First-principles data

compound & space group & case & method & remark & result \\
\hline
KLiSe & Pnma & - & DFT-r2SCAN & - & directionally averaged hole effective mass (harmonic mean) 0.856 m₀; largest normal-mode wavenumber at the simulation cell's Brillouin-zone center 342.8 cm^-1 \\
Zr4PtAg & P4/mmm & - & EAM (force field) & - & volume per atom 21.2 A^3/atom \\
TiSn3S6Te2 & P3m1 & - & r²SCAN+D3(BJ) & - & unit cell dimension a 3.692 Å; length of lattice vector c 24.64 Å; calculated density 4.862 g/cm3; mean nearest-neighbour (NN) spacing 2.598 Å \\
Hf2PbSiO8 & Cmm2 & - & DFT-r2SCAN & - & computed E_g 1.85 eV \\
Fe2Co & I4/mmm & - & HISS & - & computed E_g 0.00 eV \\
Ti2NbTa3N6 & R3 & on the lattice of Ti2NbMo3N6 & DFT-HSE06 & - & computed E_g 0.00 eV \\
Mg2ZrCu4Ge & P4/mmm & - & DFT-HSE06 & - & formation energy -0.04 eV per atom \\
TiNbIn & I4mm & - & PET-OMat-S (machine-learned potential) & doubtful: the cell is unstable against strain in DFT & second-order elastic constant C11 125.3 GPa; second-order elastic constant C12 138.9 GPa; second-order elastic constant C13 88.48 GPa; second-order elastic constant C33 149.5 GPa; second-order elastic constant C44 70.83 GPa \\
SrMoO3 & C2/m & - & PBEsol+DMFT & - & highest long-lived on-site d-electron moment in the paramagnetic (PM) phase 0.511 μ_B; instantaneous d-shell moment (maximum over sites) 1.767 μ_B; QP mass enhancement 1.526 \\
Sn3TeS3Se2 & P3m1 & - & HSE06+D3(BJ) & - & volume per atom 24.0 A^3/atom \\
CuHg2GaTe3S & Cm & +1.2% biaxial strain in the (001) plane & PET-OMAD-S+D3(BJ) (machine-learned potential) & - & E_strain 1.078 meV/atom; mean in-plane normal stress in the tension-positive convention 0.514 GPa \\
Pb4CdS3Se2 & I4mm & - & DFT (LDA) & doubtful: the gap is so narrow that the bands may be crossed or inverted & computed E_g 0.14 eV \\